Calculated properties

## H-covered Ru(0001) (θ = 1 ML, fcc sites), P atom (bonded to 3 Cl, and to Ru of the surface) of intact adsorbed PCl3, 0.99 nm⁻² coverage
RPBE ΔSCF on r²SCAN+rVV10 geometries results
remark: not checked against measurements
core-level P 2p3/2 binding-energy shift (relative to P bonded to 3 Cl in gaseous PCl3, after adding the adsorbate-free surface's work function): -2.55 eV